formula; method; remark; activation enthalpy at 298 K (from separated reactants, singlet path) [kJ/mol]
vapor-phase SiHCl insertion into a bond of SiH(CH3)3 producing CH3Si(CH3)2SiH2Cl; PBE0-D3(BJ)//ωB97X-D3(BJ); the same calculation in ωB97M-V missed its lab check on activation energies; -40.3